Task: estimate the r2SCAN on r2SCAN+rVV10 geometries result for a surface Mo atom (bonded to O and 10 Mo, and to Cl of the adsorbate; 1.1 Å below the adsorbate-free surface's top heavy atom) beside reacted AlMe2Cl (split into CH3AlCl (on Mo and O) and CH3 (on Mo)) on Mo(110)-(2×1) with 0.5 ML of O in threefold hollow sites (adsorbed at an areal density of 0.89/nm²) (remark: other products may be lower).
Answer: ground-state Bader charge of Mo 0.30 e and Bader charge on core-ionised Mo, counting the hole's positive charge -0.13 e